Calculated properties

crystal & symmetry & system & method & remark & result \\
\hline
gas-phase dissociation Si(NH2)(NMe2)2⁺ → Si(NMe2)2 + NH2⁺ & - & - & ωB97M-V//ωB97X-D3(BJ) & not checked against measurements & dissociation energy at 0 K 8.61 eV \\
amorphous Si$_{3}$N$_{4}$ surface with 4.3 NH$_{2}$ nm⁻² and 4.3 NH nm⁻² & - & (cyclopentadienyl)tris(dimethylamido)hafnium adsorbed on a full inhibitor layer of 2,2,6,6-tetramethyl-3,5-heptanedione (enol) (bound by Hthd + NH2* → C11H19O2* + NH3; 1.7 per nm²), supercell area of 1.16 nm² & rev-vdW-DF2//r2SCAN+rVV10 & not checked against measurements; one patch of a glass that a learned potential made; the slab has a lower form & molecular adsorption energy (negative if bound) -0.67 eV \\
Cl-loss channel forming AlHCl⁻ in DEA to gaseous AlHCl$_{2}$ & - & - & CCSD(T)//ωB97X-D3(BJ) & not checked against measurements & thermochemical threshold energy at 0 K 3.45 eV \\
gaseous ZnEtI & - & name: ethyliodozinc & PBE0-D3(BJ)//ωB97X-D3(BJ) & not checked against measurements & adiabatic ionization energy 8.97 eV; adiabatic electron affinity 0.47 eV \\
methylated amorphous SiO$_{2}$ with 2.8 Si-CH$_{3}$/nm² and 1.4 OH/nm² (model of SiOCH) & - & reaction BuPO3H2 → O2P(OH)Bu* + H* (by O-H scission, opening one of the surface's Si-O bonds; BuPO3H2 = butylphosphonic acid), supercell area of 1.45 nm² & HSE06-D3(BJ)//r2SCAN+rVV10 & r2SCAN+rVV10 missed its lab check on barriers; a lower path may exist; one patch of a glass that a learned potential made; the slab may have a lower form & activation barrier (from the adsorbed state) 1.68 eV; transition-state energy (relative to the separated reactants) 0.33 eV \\
4H-carborundum & P6$_{3}$mc, no. 186 & Zr atom occupying a C lattice site, 4H polytype, C k site, charge state +2, Zr relaxed off-site, free-carrier scattering neglected, defect concentration 1×10²⁰ cm⁻³ & HSE06 (partly with r2SCAN force constants) + T-matrix and Boltzmann transport & the same calculation in r2SCAN missed its lab check on dopants that give free carriers; the defect's scattering is probably a little low; from a small supercell, whose images affect the defect strongly & mean phonon-defect scattering rate (2 THz) 2.7 ns⁻¹; mean phonon-defect scattering rate (3 THz) 230 ns⁻¹; mean phonon-defect scattering rate (4 THz) 56 ns⁻¹; mean phonon-defect scattering rate (6 THz) 200 ns⁻¹; mean phonon-defect scattering rate (8 THz) 220 ns⁻¹; mean phonon-defect scattering rate (12 THz) 250 ns⁻¹ \\
tBuOH adsorbed on bare Co(0001) & - & molecular adsorbate, areal density 1.19 nm⁻² & r2SCAN+rVV10 & - & deformation energy of the surface 0.09 eV; deformation energy of the adsorbate 0.04 eV; interaction energy of the deformed adsorbate and surface -1.00 eV; nonlocal dispersion term of the adsorption energy -0.41 eV \\
Cl substitution for W at the (114)[1$\bar{1}$0] symmetric tilt GB in C11b-type WSi$_{2}$ & - & site of lowest segregation energy, one solute atom per 0.82 nm² & r2SCAN & - & shortest Cl-Si distance from the solute 2.16 Å; shortest Cl-W distance from the solute 2.46 Å; Bader charge of the Cl solute -0.91 e; Voronoi volume of the Cl solute 16.4 Å³ \\